DFT results

When antipolar orthorhombic (Pbca) ZrO2 with Sc on 6.25% of the cation sites and compensating vacancies on 1.56% of the O sites (clamped to the polar phase's (001) plane at -3% biaxial strain, in its own lowest orientation, one quasi-random Zr30Sc2O63 cell) is calculated with r²SCAN (remark: not checked against measurements), the total energy relative to the ferroelectric orthorhombic (Pca2_1) film is -76.9 meV per formula unit. When ZrO2 + 3.12 at.% Ca (cation basis), orthorhombic Pbca, antipolar, with 1.56% of O sites empty to balance the dopant charge (clamped to the polar phase's (001) plane at -2% biaxial strain, in its own lowest orientation, one quasi-random Zr31CaO63 cell) is calculated with LDA (remark: not checked against measurements), the total energy relative to the ferroelectric orthorhombic (Pca2_1) film is -42.4 meV per formula unit. When ZrO2 + 6.25 at.% Al (cation basis), orthorhombic Pbca, antipolar, with 1.56% of O sites empty to balance the dopant charge (clamped to the polar phase's (111) plane at 0% biaxial strain, in its own lowest orientation, one quasi-random Zr30Al2O63 cell) is calculated with r²SCAN (remark: not checked against measurements), the total energy relative to the ferroelectric orthorhombic (Pca2_1) film is 15.2 meV per formula unit. We ran HSE06 on r2SCAN+rVV10 geometries on orthorhombic Pbcn HfO2 (clamped to the polar phase's (001) plane at -3% biaxial strain, in its own lowest orientation) (remark: not checked against measurements) and found that its total energy relative to the ferroelectric orthorhombic (Pca2_1) film is -83.7 meV per formula unit. We ran HSE06 on r2SCAN+rVV10 geometries on the non-polar Pbcn phase of HfO2 with 3.12% of the cations replaced by Ba and 1.56% of the O sites vacant for charge compensation (clamped to the polar phase's (001) plane at 0% biaxial strain, in its own lowest orientation, one quasi-random Hf31BaO63 cell) (remark: not checked against measurements) and found that its total energy relative to the ferroelectric orthorhombic (Pca2_1) film is 16.2 meV per formula unit. We ran r2SCAN+rVV10 on Mg-doped, O-deficient tetragonal HfO2 (P42/nmc) with Mg on 3.12% of cation sites and compensating vacancies on 1.56% of O sites (clamped to the polar phase's (111) plane at -3% biaxial strain, in its own lowest orientation, one quasi-random Hf31MgO63 cell) (remark: this method missed its lab check; the tetragonal cell is distorted, and is tetragonal only on average) and found that its total energy relative to the ferroelectric orthorhombic (Pca2_1) film is -12.3 meV per formula unit. When monoclinic (P21/c) Hf0.5Zr0.5O2 with Ti on 6.25% of the cation sites (clamped to the polar phase's (001) plane at -3% biaxial strain, in its own lowest orientation, one quasi-random Hf15Zr15Ti2O64 cell) is calculated with r2SCAN+rVV10 (remark: not checked against measurements), the total energy relative to the ferroelectric orthorhombic (Pca2_1) film is -37.6 meV per formula unit. We ran r²SCAN on antipolar orthorhombic (Pbca) ZrO2 with Ge on 6.25% of the cation sites (clamped to the polar phase's (001) plane at -3% biaxial strain, in its own lowest orientation, one quasi-random Zr30Ge2O64 cell) (remark: not checked against measurements) and found that its total energy relative to the ferroelectric orthorhombic (Pca2_1) film is -33.5 meV per formula unit. When HfO2, tetragonal, S.G. P42/nmc, 6.25% of cation sites occupied by Ti (clamped to the polar phase's (001) plane at -1% biaxial strain, in its own lowest orientation, one quasi-random Hf30Ti2O64 cell) is calculated with LDA (remark: the same calculation in r2SCAN+rVV10 missed its lab check; the tetragonal cell is distorted, and is tetragonal only on average), the total energy relative to the ferroelectric orthorhombic (Pca2_1) film is 55.7 meV per formula unit. We ran GGA-PBEsol on polar orthorhombic (Pca21) ZrO2 with Sr on 3.12% of the cation sites and compensating vacancies on 1.56% of the O sites (clamped to the polar phase's (001) plane at +1% biaxial strain, in its own lowest orientation, one quasi-random Zr31SrO63 cell) (remark: not checked against measurements) and found that its total energy relative to the ferroelectric orthorhombic (Pca2_1) film is -5.0 meV per formula unit. We ran GGA-PBEsol on La-doped, O-deficient tetragonal Hf0.5Zr0.5O2 (P42/nmc) with La on 6.25% of cation sites and compensating vacancies on 1.56% of O sites (clamped to the polar phase's (001) plane at -3% biaxial strain, in its own lowest orientation, one quasi-random Hf15Zr15La2O63 cell) (remark: the same calculation in r2SCAN+rVV10 missed its lab check; the tetragonal cell is distorted, and is tetragonal only on average) and found that its total energy relative to the ferroelectric orthorhombic (Pca2_1) film is -9.4 meV per formula unit. We ran GGA-PBEsol on the P21/c monoclinic phase of Hf0.5Zr0.5O2 with Ca dopants at 3.12% of cation sites and charge-neutralizing O vacancies at 1.56% of sites (clamped to the polar phase's (111) plane at +2% biaxial strain, in its own lowest orientation, one quasi-random Zr16Hf15CaO63 cell) (remark: not checked against measurements) and found that its total energy relative to the ferroelectric orthorhombic (Pca2_1) film is -14.5 meV per formula unit. We ran GGA-PBEsol on the polar Pca2₁ phase of Hf0.5Zr0.5O2 with 6.25 cat.% Y and compensating vacancies on 1.56% of O sites (clamped to the polar phase's (001) plane at -3% biaxial strain, in its own lowest orientation, one quasi-random Hf15Zr15Y2O63 cell) (remark: not checked against measurements) and found that its total energy relative to the ferroelectric orthorhombic (Pca2_1) film is -59.2 meV per formula unit. When Al-doped, O-deficient tetragonal HfO2 (P42/nmc) with Al on 6.25% of cation sites and compensating vacancies on 1.56% of O sites (clamped to the polar phase's (111) plane at +1% biaxial strain, in its own lowest orientation, one quasi-random Hf30Al2O63 cell) is calculated with r²SCAN (remark: the same calculation in r2SCAN+rVV10 missed its lab check; the tetragonal cell is distorted, and is tetragonal only on average), the total energy relative to the ferroelectric orthorhombic (Pca2_1) film is 25.2 meV per formula unit. When tetragonal (P42/nmc) Hf0.5Zr0.5O2 with Ga on 6.25% of the cation sites and compensating vacancies on 1.56% of the O sites (clamped to the polar phase's (001) plane at -1% biaxial strain, in its own lowest orientation, one quasi-random Hf15Zr15Ga2O63 cell) is calculated with GGA-PBEsol (remark: the same calculation in r2SCAN+rVV10 missed its lab check), the total energy relative to the ferroelectric orthorhombic (Pca2_1) film is 12.6 meV per formula unit. We ran r2SCAN+rVV10 on the polar Pca2₁ phase of HfO2 with 3.12 cat.% Ca and compensating vacancies on 1.56% of O sites (clamped to the polar phase's (111) plane at -3% biaxial strain, in its own lowest orientation, one quasi-random Hf31CaO63 cell) (remark: not checked against measurements) and found that its total energy relative to the ferroelectric orthorhombic (Pca2_1) film is -0.5 meV per formula unit. When antipolar Pbca-HfO2 with 6.25% of the host cations replaced by cerium (clamped to the polar phase's (111) plane at -1% biaxial strain, in its own lowest orientation, one quasi-random Hf30Ce2O64 cell) is calculated with GGA-PBEsol (remark: not checked against measurements), the total energy relative to the ferroelectric orthorhombic (Pca2_1) film is -12.6 meV per formula unit. When polar orthorhombic (Pca21) ZrO2 with Mg on 3.12% of the cation sites and compensating vacancies on 1.56% of the O sites (clamped to the polar phase's (001) plane at +2% biaxial strain, in its own lowest orientation, one quasi-random Zr31MgO63 cell) is calculated with LDA (remark: not checked against measurements), the total energy relative to the ferroelectric orthorhombic (Pca2_1) film is -12.5 meV per formula unit. We ran r²SCAN on Hf0.5Zr0.5O2, tetragonal, S.G. P42/nmc, 6.25% of cation sites occupied by Ge (clamped to the polar phase's (001) plane at -2% biaxial strain, in its own lowest orientation, one quasi-random Hf15Zr15Ge2O64 cell) (remark: the same calculation in r2SCAN+rVV10 missed its lab check) and found that its total energy relative to the ferroelectric orthorhombic (Pca2_1) film is 6.1 meV per formula unit. When the polar Pca2₁ phase of Hf0.5Zr0.5O2 with 6.25 cat.% Sc and compensating vacancies on 1.56% of O sites (clamped to the polar phase's (111) plane at 0% biaxial strain, in its own lowest orientation, one quasi-random Hf15Zr15Sc2O63 cell) is calculated with r2SCAN+rVV10 (remark: not checked against measurements), the total energy relative to the ferroelectric orthorhombic (Pca2_1) film is -0.1 meV per formula unit. We ran GGA-PBEsol on antipolar Pbca-HfO2 with 6.25% of the host cations replaced by silicon (clamped to the polar phase's (001) plane at 0% biaxial strain, in its own lowest orientation, one quasi-random Hf30Si2O64 cell) (remark: not checked against measurements) and found that its total energy relative to the ferroelectric orthorhombic (Pca2_1) film is 27.6 meV per formula unit. We ran GGA-PBEsol on polar o-ZrO2 with 6.25% of the cations replaced by Ce (clamped to the polar phase's (001) plane at -2% biaxial strain, in its own lowest orientation, one quasi-random Zr30Ce2O64 cell) (remark: not checked against measurements) and found that its total energy relative to the ferroelectric orthorhombic (Pca2_1) film is -22.7 meV per formula unit. We ran r2SCAN+rVV10 on Ba-doped, O-deficient tetragonal ZrO2 (P42/nmc) with Ba on 3.12% of cation sites and compensating vacancies on 1.56% of O sites (clamped to the polar phase's (001) plane at -1% biaxial strain, in its own lowest orientation, one quasi-random Zr31BaO63 cell) (remark: this method missed its lab check) and found that its total energy relative to the ferroelectric orthorhombic (Pca2_1) film is 31.3 meV per formula unit. We ran LDA on polar o-ZrO2 with 6.25% of the cations replaced by Ti (clamped to the polar phase's (001) plane at +3% biaxial strain, in its own lowest orientation, one quasi-random Zr30Ti2O64 cell) (remark: not checked against measurements) and found that its total energy relative to the ferroelectric orthorhombic (Pca2_1) film is -17.3 meV per formula unit.